Calculated properties

Formula; Symmetry; Case; Functional; Remark; Result
hafnium orthosilicate; #141; (Si_Hf + Al_Si) complex, q = -2, S = 1/2, approximately C1 symmetry; hybrid DFT (HSE06); -; "combined contribution of all aluminum atoms to the net spin magnetisation 0.00 electrons; combined contribution of all hafnium atoms to the net spin magnetisation 0.01 electrons; combined contribution of all oxygen atoms to the net spin magnetisation 0.35 electrons; combined contribution of all silicon atoms to the net spin magnetisation 0.64 electrons"
wurtzite AlN; P63mc; vanadium (V, which isn't a vacancy) on Al's site, charge -1, spin 3/2, about C1 symmetry; hybrid DFT (HSE06); -; "combined contribution of all aluminum atoms to the net spin magnetisation 0.18 electrons; combined contribution of all nitrogen atoms to the net spin magnetisation 0.26 electrons; combined contribution of all vanadium atoms to the net spin magnetisation 2.56 electrons"
monoclinic HfO2; P21/c; Al on Hf's site next to Zr on Hf's site, charge 0, spin 1/2, about C1 symmetry; r²SCAN on HSE06 geometries; a lower, rearranged state exists; "combined contribution of all aluminum atoms to the net spin magnetisation -0.01 electrons; combined contribution of all hafnium atoms to the net spin magnetisation -0.03 electrons; combined contribution of all oxygen atoms to the net spin magnetisation 1.04 electrons; combined contribution of all zirconium atoms to the net spin magnetisation 0.00 electrons"
corundum (aluminum oxide); -; (La_Al + C_Al) complex, q = -2, S = 1/2, approximately C1 symmetry; hybrid DFT (HSE06); -; "combined contribution of all aluminum atoms to the net spin magnetisation 0.04 electrons; combined contribution of all carbon atoms to the net spin magnetisation 0.72 electrons; combined contribution of all lanthanum atoms to the net spin magnetisation 0.01 electrons; combined contribution of all oxygen atoms to the net spin magnetisation 0.23 electrons"
bixbyite yttria; -; (Ca_Y + Al_Y) complex, charge state 0, total spin 1/2, Y sites with CN = 6 (avg. Y–O 2.28 Å) and CN = 6 (avg. 2.28 Å), point group ≈ C1; PBEsol on HSE06 geometries; a lower, rearranged state exists; "combined contribution of all aluminum atoms to the net spin magnetisation -0.01 electrons; combined contribution of all calcium atoms to the net spin magnetisation 0.00 electrons; combined contribution of all oxygen atoms to the net spin magnetisation 1.03 electrons; combined contribution of all yttrium atoms to the net spin magnetisation -0.02 electrons"
bixbyite indium(III) oxide; -; (Mo_In + Al_In) complex, charge state +2, total spin 1/2, In sites with CN = 6 (avg. In–O 2.18 Å) and CN = 6 (avg. 2.19 Å), point group ≈ C1; PBEsol on HSE06 geometries; -; "combined contribution of all aluminum atoms to the net spin magnetisation 0.00 electrons; combined contribution of all indium atoms to the net spin magnetisation 0.10 electrons; combined contribution of all molybdenum atoms to the net spin magnetisation 0.65 electrons; combined contribution of all oxygen atoms to the net spin magnetisation 0.25 electrons"